DFT results

crystal & system & theory & remark & result \\
\hline
rearranged form of fluorinated α-Al2O3(1-102), with terminal F and bridging F, after adsorbing 4.9 HF per nm² & reaction HF(g) → HF(surface, split or whole), 1.22 nm² cell & HSE06//r2SCAN+rVV10 & not checked against measurements; a rebuilt layer, which a real surface needn't reach & mean differential reaction energy over the range from zero to this coverage -1.17 eV; average reaction energy from 3.3 per nm² to this coverage -0.89 eV \\
hydroxylated monoclinic ZrO$_2$($\bar{1}$11) (bridging OH density 4.5 nm⁻²) & band of the Hf-O stretch of OH bonded to Hf and Zr (mixed with the bend of OH bonded to Hf and Zr; Hf-O stretch of O bonded to Hf and two Zr; one mode per cell) at the reacting site after the step O-H* + HfCl4 → O-HfCl3* + HCl, 1.3 nm² cell & rev-vdW-DF2 & not checked against measurements; the product may have lower forms; less sure, as it couples to atoms that were held & IR intensity per cell with the field normal to the surface 0.0 km/mol \\
amorphous In-Ga-Zn oxide (In:Ga:Zn = 2:1:2) & In atom (bonded to 5 O; 3.85 Å from the defect) (the lower in coupling of 2 such) at an O vacancy holding one H (charge +1; as H on metal; the missing O was bonded to 2 In and 1 Ga; nearest metals In at 2.0 Å, Ga at 2.0 Å, In at 2.1 Å, Ga at 3.2 Å and Zn at 3.6 Å) & LAK on r2SCAN geometries & such values missed their lab check, which had only other elements; a learned potential made the glass; includes a lasting rearrangement of the glass & quadrupole coupling constant C_Q of ¹¹⁵In -300 MHz \\
thulium-doped Hf$_{0.5}$Zr$_{0.5}$O$_2$ in the polar Pca2_1 phase, Tm on 12.5% of cation sites with compensating V_O on 3.12% of O sites & stress-free, one quasi-random Hf14Zr14Tm4O62 cell, single domain, axis 1 the long one and 3 along the polarization as counted from fluorite & r2SCAN+rVV10 & functionals disagree widely & clamped-ion term e33^(0) 0.50 C/m²; ionic contribution to the piezoelectric coefficient e33 -1.19 C/m² \\
SiH3CH3 adsorbed on Ru/Si-terminated CsCl-type RuSi(110) precovered with 2.1 tmm per nm² & 0.97 nm² cell, tmm: trimethylenemethane & RPBE//rev-vdW-DF2 & the same calculation in rev-vdW-DF2 missed its lab check on clean surfaces; it may split as it lands & adsorption energy E$_{ads}$ (negative = bound) -0.62 eV; weakening of adsorption relative to the clean surface (positive if weaker) 0.27 eV \\
one Cl guest atom on free-standing monolayer 1H-WS$_2$ with a top-and-bottom pair of V_S (closest possible) & - & r2SCAN+rVV10 & bonds of the sheet break open; the atom probably desorbs more easily than it passes & zero-point energy correction to the permeation barrier from the adsorption site 0.00 eV \\
rutile GeO$_2$ & complex formed by N incorporated on the O sublattice and the O vacancy, charge +1, nearly C2v symmetry, local vibrational mode: the only one & r²SCAN & its lab check passed, but had no case like this & harmonic frequency 938 cm⁻¹; ν̃_harm (¹⁴N → ¹⁵N at the defect's N) 911 cm⁻¹ \\
pristine (110) facet of AlAs & reaction Sn (adatom) + Al (top layer) → Sn (top layer) + Al (adatom) (incorporation of an adatom), 1.36 nm² cell & HSE06-D3(BJ)//r2SCAN+rVV10 & not checked against measurements & incorporation energy, negative if favourable 0.29 eV \\